B2GP-PLYP-D3(BJ)//ωB97X-D3(BJ) gives the gas-phase dissociative electron attachment e⁻ + SiCl2(NiPr2) → SiCl(NiPr2) + Cl⁻ (remark: not checked against measurements) a thermochemical threshold energy at 0 K of -0.80 eV.
PBE0-D3(BJ)//ωB97X-D3(BJ) gives the gas-phase dissociative ionization e⁻ + Cu(NH2)(acac) → Cu(acac)⁺ + NH2 + 2 e⁻ (acac: acetylacetonato) (remark: not checked against measurements) a thermochemical threshold energy at 0 K of 9.96 eV.